DFT-r2SCAN run on Ir interstitial in a-Si2N2O, charge 0, mean over cells' lowest sites (remark: not checked against measurements; a learned potential made the glass; the guest binds to a flaw of the glass in some cells) finished: E_sol vs. bulk Ir = 2.35 eV, solution energy relative to a free Ir atom = -4.76 eV